Computed values

With r2SCAN+rVV10, we obtain for the etch step (*Si)2(*SiH)Si(OH) + H2O(g) + H2O(g) → (*Si)(*SiH)Si(OH)2 + *SiH + H2O(g) (H2O breaking the Si-Si back bond, with a second H2O as the proton's relay) on Si(100)-(2×1), with one OH and one H on each dimer, and every OH on the same side of the row (1.18 nm² cell) a lower bound on the transition state's imaginary frequency of 870 cm-1.
With r2SCAN+rVV10, we obtain for the reaction O-H* + SiHCl3 → O-SiHCl2* + HCl (first ligand exchange) on amorphous SiO2 with 4.1 OH/nm² (1.45 nm² surface cell) (remark: one patch of a glass that a learned potential made) a lower bound on the transition state's imaginary frequency of 75 cm-1.